Relaxed structures from a DFT study of a Ga vacancy near the interface of HfO2 on GaAs(110)

They can include metastable forms and reference structures, such as a clean host or a free molecule. Learned potentials proposed many of the starting structures, and made any amorphous part.

A periodic cell (As48Ga47H4Hf39O78, charge +3), relaxed in r2SCAN:
216
Lattice="11.3358 0 0 0 12.0234 0 -0.0142 0.5917 27.5038" pbc="T T T"
Ga 8.247 2.32 0.064
Ga 2.246 10.123 0.24
As 1.234 0.229 0.327
As 6.91 4.393 0.293
Ga 2.925 2.092 0.421
As 1.378 4.031 0.451
Ga 8.723 10.391 0.463
Ga 8.568 6.133 0.637
As 7.351 8.313 0.621
Ga 2.696 6.003 0.761
As 1.278 8.001 0.771
Ga 6.188 0.553 2.204
As 9.84 2.176 2.209
Ga 0.031 0.217 2.449
As 4.323 2.121 2.447
Ga 5.73 4.179 2.438
Ga 0.016 4.074 2.469
As 4.304 6.194 2.544
As 9.969 10.243 2.549
As 9.99 6.132 2.597
Ga 6.028 7.852 2.571
Ga 11.27 8.207 2.747
Ga 8.549 2.167 4.329
As 2.942 10.172 4.299
As 7.093 0.143 4.408
As 1.473 4.129 4.432
As 1.45 0.153 4.507
Ga 2.957 2.138 4.503
As 7.091 4.141 4.465
Ga 8.521 6.112 4.545
Ga 8.556 10.227 4.522
Ga 2.869 6.174 4.561
As 7.156 8.204 4.609
As 1.444 8.218 4.657
Ga 5.642 0.178 6.406
As 9.943 2.161 6.356
Ga 0.04 4.156 6.435
Ga 0.013 0.157 6.548
As 4.267 2.175 6.527
Ga 5.695 4.162 6.496
As 4.269 6.159 6.539
As 9.951 6.168 6.505
Ga 5.624 8.184 6.535
As 4.169 10.2 6.459
As 9.922 10.198 6.54
Ga 11.317 8.204 6.646
Ga 8.497 2.167 8.378
As 1.441 4.18 8.419
As 7.08 12.169 8.378
Ga 2.827 2.167 8.533
As 7.088 4.171 8.482
Ga 8.487 6.187 8.496
As 7.062 8.207 8.505
Ga 2.762 10.208 8.528
As 1.386 0.191 8.554
Ga 2.848 6.177 8.561
As 1.426 8.165 8.58
Ga 8.509 10.185 8.556
As 9.946 2.2 10.351
Ga 0.029 4.197 10.4
Ga 5.649 12.196 10.373
As 4.224 2.158 10.518
Ga 5.613 4.175 10.479
As 9.903 6.174 10.477
Ga 5.618 8.23 10.502
As 4.188 10.219 10.489
As 9.97 10.16 10.538
As 4.246 6.201 10.559
Ga 0.017 8.139 10.593
Ga 11.318 12.211 10.604
As 7.256 12.191 12.215
Ga 8.465 2.284 12.273
As 1.493 4.171 12.348
Ga 8.354 6.218 12.385
As 7.009 4.198 12.458
As 7.003 8.233 12.481
Ga 8.536 10.128 12.527
Ga 2.706 10.214 12.524
Ga 2.876 2.14 12.617
As 1.439 8.117 12.594
Ga 2.939 6.14 12.688
As 1.343 12.236 12.665
Ga 5.642 12.118 13.934
As 9.988 2.342 14.21
Ga 11.292 4.5 14.164
As 9.654 6.252 14.413
Ga 11.153 8.207 14.426
As 4.139 10.238 14.417
Ga 5.667 4.173 14.541
Ga 5.623 8.258 14.534
As 4.319 2.079 14.58
Ga 11.091 12.234 14.64
As 9.764 10.201 14.684
As 4.28 6.194 14.767
H 8.927 2.398 15.288
O 1.147 5.062 15.419
O 6.469 11.698 15.584
H 6.578 8.491 15.745
O 7.007 4.145 15.95
O 0.395 8.036 16.308
O 0.068 0.741 16.509
Hf 4.362 11.954 16.618
Hf 8.316 5.634 16.73
Hf 1.558 6.273 16.81
O 8.656 7.91 17.204
O 9.052 3.841 17.304
Hf 10.233 9.082 17.321
O 6.521 6.325 17.432
Hf 7.23 11.636 17.364
O 3.077 1.214 17.471
O 5.85 1.217 17.46
O 2.722 10.776 17.47
Hf 10.383 2.357 17.627
Hf 6.919 2.887 17.609
O 3.234 7.515 17.619
O 8.531 1.329 17.68
O 2.882 4.941 17.698
O 5.372 10.535 17.782
O 8.97 10.672 17.803
O 5.089 3.807 17.858
O 0.229 5.556 18.037
Hf 4.626 5.968 17.998
Hf 1.291 12.221 18.05
O 1.076 2.493 18.195
Hf 3.201 3.049 18.367
Hf 3.695 9.322 18.455
O 8.712 5.975 18.743
O 0.052 10.457 18.674
Hf 7.424 7.6 18.915
O 10.63 7.965 19.048
O 10.807 0.973 19.128
O 5.273 7.79 19.235
O 7.253 11.823 19.477
O 7.152 3.249 19.649
Hf 10.544 5.955 19.627
Hf 9.327 11.72 19.572
O 10.418 3.499 19.669
O 2.144 9.085 19.85
O 7.694 9.299 19.891
O 1.919 0.695 19.984
O 4.331 2.16 20.042
O 2.247 3.772 20.043
O 4.886 5.254 19.985
O 4.181 10.406 20.207
Hf 0.713 2.435 20.418
Hf 0.158 9.193 20.353
Hf 6.265 10.51 20.608
O 7.248 6.841 20.818
Hf 8.773 3.419 20.907
Hf 5.521 3.479 20.941
O 8.923 1.283 20.962
O 0.666 6.399 21.047
O 10.119 10.636 21.079
Hf 3.488 0.602 21.219
O 9.412 5.305 21.229
Hf 5.256 6.837 21.23
Hf 2.277 5.179 21.54
O 3.283 7.09 21.454
O 5.423 12.127 21.602
O 10.041 8.058 21.672
Hf 3.117 9.184 21.711
O 5.286 8.861 21.867
O 0.161 1.298 22.082
O 0.906 3.711 22.12
O 7.209 4.355 22.108
O 4.095 4.273 22.244
O 1.134 8.952 22.233
O 7.524 10.864 22.337
O 2.89 1.857 22.604
Hf 8.181 6.274 22.554
O 3.061 11.073 22.57
O 5.938 2.331 22.71
Hf 9.187 9.597 22.707
Hf 9.657 0.927 22.832
O 9.316 3.012 22.849
Hf 0.205 7.262 23.02
O 5.861 6.529 23.171
O 7.754 8.277 23.331
O 1.781 5.912 23.378
Hf 6.267 12.28 23.384
O 9.997 6.085 23.614
Hf 0.958 2.42 23.725
O 10.041 11.162 23.779
Hf 4.225 3.048 23.946
Hf 5.828 8.679 23.884
O 3.54 8.824 23.918
Hf 7.571 3.193 23.967
O 7.91 1.15 24.051
O 10.257 8.633 24.177
O 5.535 10.621 24.316
O 4.602 0.971 24.499
O 7.811 5.33 24.466
Hf 3.429 11.41 24.529
O 10.712 1.474 24.611
O 1.706 12.424 24.689
O 3.998 5.057 24.764
O 2.429 3.209 24.857
O 0.186 4.24 24.906
O 5.916 3.56 25.019
Hf 5.811 5.713 25.137
O 0.893 7.305 25.17
Hf 9.806 5.099 25.344
Hf 2.029 5.24 25.256
Hf 11.259 11.691 25.344
O 0.968 9.892 25.43
O 5.693 7.654 25.553
Hf 2.577 8.507 25.599
O 8.817 3.38 25.787
Hf 10.732 8.577 26.054
O 3.401 10.308 26.311
O 3.141 6.774 26.42
O 9.755 6.774 26.576
O 9.99 10.445 26.6
H 3.968 2.598 26.791
H 6.357 8.717 26.998
As 7.058 0.727 27.483

A periodic cell (As48Ga47H4Hf39O78, charge +2, net moment 1 μB), relaxed in r2SCAN:
216
Lattice="11.3358 0 0 0 12.0234 0 -0.0142 0.5917 27.5038" pbc="T T T"
As 7.066 0.098 0.013
Ga 8.209 2.268 0.074
As 1.257 0.114 0.301
As 6.91 4.376 0.282
Ga 2.834 2.046 0.417
As 1.334 4.03 0.436
Ga 8.721 10.357 0.485
Ga 8.514 6.169 0.631
Ga 2.629 10.148 0.58
As 7.328 8.324 0.665
Ga 2.591 6.036 0.797
As 1.269 8.092 0.835
Ga 5.893 0.25 2.206
As 9.825 2.149 2.191
Ga 0.033 0.203 2.387
As 4.311 2.141 2.394
Ga 11.298 4.065 2.419
Ga 5.693 4.17 2.393
As 4.329 10.302 2.39
As 4.338 6.233 2.457
Ga 5.717 8.272 2.529
As 9.967 6.122 2.575
As 9.995 10.225 2.582
Ga 11.296 8.172 2.878
As 7.101 0.191 4.347
Ga 8.544 2.162 4.292
As 1.501 0.191 4.42
Ga 2.999 2.144 4.44
As 1.432 4.09 4.401
As 7.077 4.135 4.415
As 2.779 10.063 4.351
Ga 3.08 5.849 4.462
Ga 8.461 6.129 4.473
As 7.13 8.197 4.494
Ga 8.495 10.237 4.478
Ga 5.713 0.226 6.346
As 9.954 2.158 6.318
Ga 0.051 4.145 6.43
Ga 5.708 4.168 6.446
As 9.904 6.113 6.443
Ga 5.679 8.231 6.439
As 4.246 10.257 6.367
Ga 0.066 0.173 6.466
As 4.279 2.192 6.494
As 4.279 6.211 6.505
As 9.937 10.224 6.456
Ga 11.163 8.157 6.614
Ga 8.53 2.171 8.344
As 1.457 4.179 8.403
As 7.095 4.174 8.448
As 1.446 8.184 8.421
Ga 2.812 10.23 8.416
As 7.11 12.182 8.35
As 1.407 0.194 8.504
Ga 2.853 2.167 8.497
Ga 2.848 6.176 8.514
Ga 8.483 6.195 8.477
As 7.074 8.22 8.453
Ga 8.54 10.19 8.515
As 9.962 2.21 10.33
Ga 5.674 12.191 10.344
Ga 0.048 4.204 10.384
As 9.92 6.184 10.443
As 4.191 10.22 10.43
As 4.244 2.156 10.492
Ga 5.625 4.182 10.45
As 4.257 6.216 10.511
Ga 0.035 8.154 10.504
Ga 5.639 8.244 10.456
As 9.989 10.171 10.504
Ga 0.009 12.221 10.563
As 7.268 12.19 12.204
Ga 8.48 2.287 12.253
As 1.512 4.182 12.332
As 7.021 4.207 12.437
Ga 8.373 6.228 12.365
As 7.014 8.242 12.447
As 1.446 8.126 12.536
Ga 8.559 10.13 12.508
Ga 2.722 10.222 12.483
Ga 2.897 2.143 12.596
Ga 2.958 6.155 12.648
As 1.354 12.244 12.642
Ga 5.659 12.117 13.934
As 10.002 2.35 14.194
Ga 11.31 4.507 14.153
As 9.66 6.253 14.402
Ga 11.164 8.207 14.409
As 4.144 10.24 14.392
Ga 5.677 4.182 14.533
Ga 5.63 8.259 14.504
As 4.334 2.081 14.565
Ga 11.102 12.242 14.64
As 4.279 6.203 14.738
As 9.78 10.202 14.672
H 8.947 2.417 15.277
O 1.153 5.073 15.417
O 6.471 11.694 15.591
H 6.596 8.482 15.708
O 7.008 4.151 15.952
O 0.393 8.036 16.3
O 0.071 0.741 16.512
Hf 4.361 11.947 16.623
Hf 8.317 5.642 16.739
Hf 1.558 6.272 16.823
O 8.655 7.908 17.211
O 9.054 3.844 17.304
Hf 10.236 9.079 17.336
O 6.517 6.325 17.436
Hf 7.231 11.639 17.378
O 3.076 1.212 17.471
O 5.846 1.219 17.462
O 2.724 10.772 17.478
Hf 6.916 2.89 17.618
O 3.232 7.51 17.633
O 8.522 1.335 17.68
Hf 10.379 2.357 17.651
O 2.883 4.938 17.702
O 5.366 10.532 17.777
O 8.975 10.676 17.805
O 5.086 3.807 17.862
O 0.223 5.554 18.04
Hf 4.629 5.964 18.025
Hf 1.289 12.215 18.062
O 1.075 2.485 18.206
Hf 3.2 3.044 18.385
Hf 3.696 9.319 18.48
O 8.708 5.973 18.749
O 0.056 10.441 18.684
Hf 7.417 7.597 18.934
O 10.802 0.957 19.135
O 10.622 7.958 19.058
O 5.272 7.787 19.245
O 7.248 11.815 19.485
Hf 10.542 5.948 19.642
Hf 9.323 11.707 19.601
O 7.15 3.241 19.659
O 10.412 3.484 19.674
O 2.147 9.089 19.871
O 7.696 9.302 19.889
O 1.924 0.693 19.992
O 4.331 2.161 20.049
O 4.898 5.254 19.993
O 2.242 3.774 20.054
O 4.193 10.393 20.224
Hf 0.714 2.429 20.44
Hf 0.157 9.174 20.378
Hf 6.272 10.504 20.642
O 7.246 6.844 20.833
Hf 8.771 3.408 20.928
O 8.928 1.268 20.979
Hf 5.52 3.473 20.965
O 0.663 6.409 21.049
O 10.124 10.62 21.096
Hf 3.486 0.602 21.246
O 9.407 5.299 21.234
Hf 5.253 6.826 21.264
O 3.282 7.089 21.469
Hf 2.261 5.183 21.56
O 5.424 12.127 21.615
O 10.038 8.053 21.698
Hf 3.116 9.185 21.745
O 5.283 8.852 21.892
O 0.16 1.296 22.094
O 0.889 3.714 22.124
O 7.212 4.353 22.119
O 1.132 8.945 22.249
O 4.097 4.287 22.252
O 7.528 10.864 22.347
O 2.885 1.876 22.6
Hf 8.182 6.275 22.576
O 3.065 11.075 22.59
O 5.929 2.332 22.718
Hf 9.19 9.592 22.746
Hf 9.662 0.911 22.866
O 9.316 3.005 22.861
Hf 0.199 7.268 23.068
O 5.865 6.522 23.189
O 1.771 5.912 23.39
O 7.744 8.277 23.352
Hf 6.258 12.282 23.407
O 9.994 6.07 23.625
Hf 0.945 2.428 23.748
O 10.039 11.154 23.806
Hf 5.813 8.67 23.919
Hf 4.216 3.053 23.964
Hf 7.577 3.194 23.992
O 3.527 8.841 23.963
O 7.906 1.15 24.059
O 10.248 8.616 24.206
O 5.541 10.617 24.327
O 4.59 0.968 24.503
O 7.81 5.331 24.48
O 10.714 1.461 24.626
Hf 3.425 11.392 24.575
O 1.718 12.433 24.687
O 3.994 5.064 24.787
O 2.421 3.223 24.856
O 0.179 4.237 24.909
O 5.911 3.552 25.026
Hf 5.81 5.704 25.174
O 0.887 7.288 25.204
Hf 2.025 5.264 25.284
Hf 9.806 5.097 25.373
O 0.966 9.87 25.401
Hf 11.296 11.681 25.392
O 5.678 7.64 25.575
Hf 2.572 8.546 25.677
O 8.808 3.377 25.793
Hf 10.737 8.579 26.095
O 3.422 10.316 26.355
O 3.109 6.779 26.455
O 9.735 6.784 26.585
O 10.002 10.438 26.613
H 3.901 2.612 26.797
H 6.418 8.867 26.968

A periodic cell (As48Ga47H4Hf39O78, charge +2, net moment 1 μB), relaxed in r2SCAN:
216
Lattice="11.3358 0 0 0 12.0234 0 -0.0142 0.5917 27.5038" pbc="T T T"
Ga 8.171 2.284 0.072
As 1.237 0.132 0.276
As 6.889 4.39 0.282
Ga 2.819 2.068 0.416
As 1.319 4.05 0.435
Ga 8.662 10.37 0.449
Ga 2.583 10.151 0.541
Ga 8.496 6.176 0.626
As 1.27 8.071 0.712
As 7.299 8.325 0.659
Ga 2.623 6.034 0.786
Ga 5.813 0.219 2.185
As 9.813 2.191 2.178
Ga 11.327 0.227 2.345
As 4.298 2.15 2.398
Ga 11.306 4.102 2.446
Ga 5.677 4.195 2.402
As 4.256 10.245 2.357
As 4.322 6.216 2.491
Ga 5.692 8.242 2.524
As 9.93 10.265 2.534
As 9.95 6.164 2.571
Ga 11.24 8.237 2.66
As 7.109 0.163 4.305
Ga 8.545 2.188 4.287
As 1.44 0.19 4.377
Ga 2.936 2.171 4.41
As 1.467 4.168 4.402
As 7.089 4.163 4.417
Ga 2.899 6.195 4.48
Ga 8.473 6.176 4.509
As 7.072 8.222 4.53
As 1.492 8.258 4.518
Ga 8.507 10.202 4.501
As 3.012 10.267 4.549
As 9.959 2.18 6.32
Ga 0.035 0.167 6.434
Ga 5.925 0.463 6.365
Ga 0.05 4.184 6.394
Ga 5.714 4.199 6.442
As 9.968 6.201 6.447
As 4.247 2.183 6.473
As 4.292 6.219 6.492
Ga 0.033 8.231 6.519
Ga 5.65 8.274 6.524
As 9.944 10.208 6.486
Ga 8.555 2.197 8.352
As 1.469 4.184 8.384
As 7.114 4.186 8.443
As 7.142 12.171 8.411
As 1.425 0.198 8.469
Ga 2.871 2.179 8.512
Ga 2.909 6.162 8.515
Ga 8.54 6.194 8.451
As 1.439 8.131 8.514
As 7.109 8.21 8.487
Ga 8.575 10.166 8.518
Ga 2.659 10.18 8.784
As 9.996 2.205 10.335
Ga 0.084 4.2 10.379
Ga 5.68 12.23 10.378
As 4.252 2.177 10.506
Ga 5.661 4.189 10.452
As 4.275 6.204 10.539
As 9.933 6.161 10.457
Ga 5.686 8.202 10.482
As 4.267 10.213 10.534
As 10.009 10.159 10.52
Ga 0.04 8.13 10.572
Ga 0.027 12.205 10.571
As 7.291 12.193 12.217
Ga 8.513 2.283 12.261
As 1.529 4.177 12.34
As 7.045 4.192 12.442
Ga 8.395 6.211 12.377
As 7.046 8.23 12.475
Ga 8.576 10.129 12.515
Ga 2.907 2.142 12.61
As 1.459 8.109 12.582
Ga 2.717 10.207 12.555
Ga 2.982 6.142 12.679
As 1.368 12.24 12.651
Ga 5.675 12.12 13.942
As 10.024 2.354 14.205
Ga -0.005 4.514 14.161
As 9.673 6.245 14.417
Ga 11.167 8.203 14.43
As 4.181 10.231 14.418
Ga 5.698 4.17 14.534
Ga 5.663 8.246 14.525
As 4.345 2.077 14.571
Ga 11.103 12.239 14.65
As 9.785 10.201 14.677
As 4.315 6.191 14.756
H 8.962 2.421 15.281
O 1.191 5.101 15.399
O 6.487 11.698 15.592
H 6.618 8.486 15.732
O 7.018 4.139 15.949
O 0.394 8.041 16.311
O 0.068 0.734 16.513
Hf 4.361 11.948 16.635
Hf 8.318 5.639 16.746
Hf 1.547 6.274 16.838
O 8.653 7.903 17.211
O 9.046 3.839 17.314
Hf 10.231 9.077 17.341
O 6.515 6.316 17.429
Hf 7.231 11.635 17.383
O 3.068 1.211 17.466
O 5.84 1.213 17.468
O 2.723 10.771 17.476
Hf 6.912 2.886 17.619
O 3.222 7.507 17.621
O 8.518 1.331 17.68
Hf 10.376 2.357 17.657
O 2.869 4.939 17.715
O 5.077 3.803 17.843
O 5.366 10.529 17.778
O 8.972 10.672 17.807
O 0.189 5.535 18.017
Hf 4.623 5.959 18.013
Hf 1.284 12.208 18.061
O 1.068 2.483 18.202
Hf 3.194 3.04 18.383
Hf 3.691 9.312 18.476
O 0.055 10.438 18.678
O 8.698 5.972 18.753
Hf 7.406 7.594 18.932
O 10.629 7.949 19.048
O 10.797 0.954 19.134
O 5.263 7.78 19.232
O 7.243 11.814 19.486
Hf 10.534 5.938 19.637
Hf 9.317 11.708 19.602
O 7.142 3.239 19.655
O 10.406 3.481 19.674
O 2.142 9.08 19.859
O 7.688 9.298 19.887
O 1.917 0.689 19.987
O 4.326 2.157 20.039
O 4.896 5.245 19.98
O 2.236 3.764 20.053
O 4.185 10.39 20.217
Hf 0.707 2.423 20.441
Hf 0.154 9.168 20.371
Hf 6.262 10.501 20.638
O 7.234 6.838 20.826
Hf 8.762 3.407 20.927
O 8.918 1.268 20.973
Hf 5.513 3.468 20.962
O 0.657 6.398 21.034
O 10.12 10.616 21.087
Hf 3.478 0.6 21.24
O 9.397 5.297 21.229
Hf 5.242 6.814 21.259
O 3.272 7.081 21.452
Hf 2.255 5.176 21.553
O 5.414 12.124 21.61
O 10.03 8.047 21.676
Hf 3.111 9.178 21.736
O 5.277 8.843 21.876
O 0.147 1.291 22.091
O 0.877 3.709 22.118
O 7.2 4.35 22.113
O 4.091 4.289 22.244
O 1.126 8.932 22.235
O 7.516 10.864 22.34
O 2.876 1.876 22.589
Hf 8.167 6.272 22.572
O 3.047 11.072 22.576
O 5.918 2.329 22.713
Hf 9.177 9.587 22.727
Hf 9.646 0.91 22.862
O 9.302 3.004 22.858
Hf 0.185 7.255 23.049
O 5.852 6.516 23.183
O 7.731 8.274 23.335
O 1.761 5.902 23.377
Hf 6.245 12.28 23.404
O 9.978 6.063 23.619
Hf 0.928 2.427 23.746
O 10.015 11.151 23.795
Hf 5.798 8.668 23.908
O 3.522 8.826 23.936
Hf 4.204 3.052 23.958
Hf 7.565 3.193 23.992
O 7.892 1.148 24.057
O 10.236 8.61 24.174
O 5.522 10.615 24.314
O 4.576 0.97 24.496
O 7.795 5.33 24.478
O 10.693 1.46 24.617
Hf 3.402 11.401 24.558
O 1.699 12.447 24.672
O 2.408 3.222 24.847
O 3.983 5.059 24.779
O 0.163 4.234 24.905
O 5.898 3.548 25.023
Hf 5.796 5.702 25.173
O 0.866 7.285 25.169
Hf 2.012 5.262 25.275
O 0.942 9.879 25.34
Hf 9.791 5.096 25.371
Hf 11.277 11.678 25.377
O 5.676 7.64 25.564
Hf 2.541 8.544 25.643
O 8.792 3.376 25.791
Hf 10.715 8.58 26.066
O 3.395 10.319 26.322
O 3.099 6.783 26.426
O 9.716 6.793 26.573
O 9.98 10.437 26.601
H 3.885 2.625 26.796
H 6.369 8.845 26.978
As 6.996 0.705 27.497

A periodic cell (As48Ga47H4Hf39O78, charge +1), relaxed in r2SCAN:
216
Lattice="11.3358 0 0 0 12.0234 0 -0.0142 0.5917 27.5038" pbc="T T T"
As 7.178 0.028 0.08
Ga 8.222 2.248 0.114
As 1.253 0.098 0.312
As 6.918 4.375 0.307
Ga 2.827 2.043 0.419
As 1.334 4.036 0.436
Ga 2.632 10.132 0.584
Ga 8.857 10.287 0.623
Ga 8.545 6.157 0.656
As 7.364 8.316 0.694
Ga 2.645 6.031 0.767
As 1.277 8.071 0.803
Ga 5.915 0.253 2.21
As 9.832 2.096 2.189
Ga 0.027 0.124 2.413
As 4.324 2.151 2.386
Ga 11.28 4.019 2.444
Ga 5.647 4.22 2.41
As 4.344 10.32 2.381
As 4.258 6.253 2.53
Ga 5.684 8.245 2.507
As 10.028 6.12 2.572
As 10.213 10.008 2.687
Ga 0.405 7.885 3.127
As 7.141 0.165 4.337
Ga 8.531 2.171 4.279
Ga 2.512 6.396 4.325
As 2.793 10.14 4.348
As 1.52 0.264 4.417
Ga 2.999 2.23 4.427
As 1.449 4.15 4.372
As 7.067 4.158 4.403
Ga 8.474 6.146 4.434
Ga 8.55 10.192 4.441
As 7.114 8.198 4.478
Ga 5.73 0.251 6.325
As 9.94 2.173 6.309
As 4.105 6.286 6.326
Ga 0.066 0.194 6.449
Ga 0.059 4.146 6.377
Ga 5.611 4.276 6.373
As 9.894 6.112 6.435
Ga 5.624 8.211 6.407
As 4.258 10.294 6.359
As 4.29 2.224 6.472
As 9.947 10.228 6.455
Ga 11.134 8.149 6.708
As 7.107 0.18 8.342
Ga 8.495 2.215 8.313
As 1.455 4.207 8.374
As 7.036 4.218 8.391
Ga 2.876 6.2 8.444
As 7.05 8.231 8.42
Ga 2.81 10.261 8.399
As 1.403 0.222 8.494
Ga 2.854 2.196 8.47
Ga 8.463 6.207 8.459
As 1.456 8.201 8.456
Ga 8.527 10.2 8.497
As 9.941 2.237 10.305
Ga 5.669 12.205 10.333
Ga 0.047 4.219 10.354
Ga 5.622 4.2 10.425
As 9.909 6.196 10.429
Ga 5.637 8.252 10.433
As 4.187 10.232 10.42
As 4.24 2.172 10.478
As 4.249 6.228 10.48
Ga 0.024 8.168 10.512
As 9.974 10.185 10.498
Ga 11.327 12.242 10.539
Ga 8.476 2.298 12.24
As 7.262 12.2 12.201
As 1.504 4.189 12.315
As 7.012 4.215 12.425
Ga 8.369 6.235 12.354
As 7.006 8.249 12.436
As 1.442 8.134 12.537
Ga 8.553 10.138 12.503
Ga 2.717 10.235 12.466
Ga 2.896 2.151 12.581
Ga 2.956 6.16 12.617
As 1.343 12.256 12.626
Ga 5.658 12.123 13.934
Ga 11.307 4.503 14.142
As 9.998 2.347 14.185
As 9.656 6.25 14.398
Ga 11.164 8.202 14.411
As 4.137 10.247 14.382
Ga 5.675 4.181 14.525
Ga 5.621 8.258 14.49
As 4.325 2.084 14.565
Ga 11.103 12.239 14.633
As 4.266 6.202 14.72
As 9.779 10.199 14.675
H 8.941 2.422 15.265
O 1.139 5.052 15.424
O 6.47 11.688 15.591
H 6.585 8.476 15.698
O 7.009 4.142 15.949
O 0.397 8.022 16.303
O 0.076 0.73 16.51
Hf 4.367 11.931 16.621
Hf 8.321 5.63 16.736
Hf 1.567 6.255 16.819
O 8.66 7.896 17.214
O 9.064 3.832 17.298
Hf 10.242 9.065 17.34
O 6.522 6.313 17.435
Hf 7.239 11.628 17.378
O 3.081 1.195 17.472
O 5.852 1.207 17.465
O 2.731 10.755 17.482
Hf 6.923 2.878 17.617
O 3.241 7.494 17.637
O 8.525 1.325 17.672
Hf 10.385 2.341 17.652
O 2.894 4.921 17.697
O 5.372 10.517 17.771
O 8.983 10.666 17.808
O 5.095 3.793 17.865
Hf 4.638 5.948 18.034
O 0.242 5.544 18.051
Hf 1.293 12.197 18.061
O 1.08 2.467 18.208
Hf 3.208 3.026 18.385
Hf 3.707 9.302 18.484
O 8.716 5.956 18.747
O 0.066 10.421 18.686
Hf 7.425 7.579 18.94
O 10.804 0.935 19.132
O 10.626 7.943 19.063
O 5.283 7.771 19.249
O 7.254 11.796 19.485
Hf 10.55 5.933 19.646
Hf 9.329 11.685 19.613
O 7.163 3.224 19.659
O 10.418 3.463 19.675
O 2.158 9.072 19.875
O 7.711 9.286 19.888
O 1.932 0.673 19.99
O 4.342 2.143 20.045
O 4.917 5.238 19.993
O 2.251 3.756 20.052
O 4.209 10.372 20.226
Hf 0.722 2.409 20.442
Hf 0.169 9.152 20.385
Hf 6.285 10.483 20.651
O 7.257 6.828 20.839
Hf 8.78 3.388 20.938
O 8.936 1.246 20.984
Hf 5.532 3.451 20.969
O 0.673 6.391 21.048
O 10.139 10.599 21.102
Hf 3.496 0.582 21.245
O 9.416 5.28 21.237
Hf 5.266 6.802 21.279
O 3.294 7.068 21.47
Hf 2.267 5.164 21.564
O 5.435 12.107 21.617
O 10.053 8.035 21.704
Hf 3.13 9.164 21.752
O 5.297 8.83 21.896
O 0.167 1.275 22.093
O 0.896 3.692 22.12
O 7.223 4.334 22.124
O 4.108 4.27 22.246
O 1.146 8.921 22.251
O 7.544 10.848 22.347
O 2.897 1.858 22.592
Hf 8.191 6.255 22.587
O 3.073 11.056 22.585
O 5.939 2.313 22.717
Hf 9.205 9.57 22.759
Hf 9.672 0.886 22.877
O 9.327 2.983 22.866
Hf 0.211 7.248 23.083
O 5.876 6.501 23.198
O 1.78 5.887 23.391
O 7.755 8.259 23.355
Hf 6.268 12.264 23.411
O 10.003 6.048 23.631
Hf 0.951 2.407 23.751
O 10.044 11.133 23.819
Hf 5.82 8.645 23.932
Hf 4.231 3.031 23.965
Hf 7.596 3.176 24.012
O 3.543 8.828 23.971
O 7.915 1.13 24.063
O 10.267 8.595 24.211
O 5.556 10.597 24.323
O 4.601 0.945 24.502
O 7.819 5.314 24.49
O 10.724 1.436 24.628
Hf 3.431 11.367 24.578
O 1.73 12.419 24.684
O 2.433 3.199 24.847
O 4.015 5.028 24.779
O 0.188 4.209 24.901
O 5.926 3.521 25.035
Hf 5.823 5.678 25.203
O 0.905 7.267 25.204
Hf 2.042 5.235 25.29
Hf 9.822 5.075 25.387
O 0.985 9.854 25.386
Hf 11.314 11.658 25.411
O 5.708 7.618 25.585
Hf 2.585 8.525 25.7
O 8.814 3.363 25.807
Hf 10.755 8.555 26.113
O 3.152 6.741 26.413
O 3.442 10.307 26.352
O 9.748 6.768 26.583
O 10.041 10.411 26.634
H 3.891 2.576 26.794
H 6.523 8.938 26.949
